Calculated properties

r2SCAN molecular dynamics run on initially bare Ru(0001), then modified (added Cl: 7.9 per nm²), recoil ejection of RuCl from the surface, kick along the outward normal to the group fragment of 1 Ru and 1 Cl as a whole with ligands that it shared with its neighbours, which has 9 Ru-Ru, 2 Ru-Cl and 2 Cl-Ru bonds to the surface and whose Ru lies 2.09 Å below the highest atom, 0.76 nm² cell at 0 K, one trajectory after a recoil of 10.08 eV finished: rise of the fragment of 1 Ru and 1 Cl (at 14.89 fs) = 0.55 Å, rise of the fragment of 1 Ru and 1 Cl (at 29.95 fs) = 1.06 Å, rise of the fragment of 1 Ru and 1 Cl (at 46.34 fs) = 1.56 Å, rise of the fragment of 1 Ru and 1 Cl (at 64.26 fs) = 2.05 Å, rise of the fragment of 1 Ru and 1 Cl (at 82.29 fs) = 2.50 Å, rise of the fragment of 1 Ru and 1 Cl (at 105.19 fs) = 3.03 Å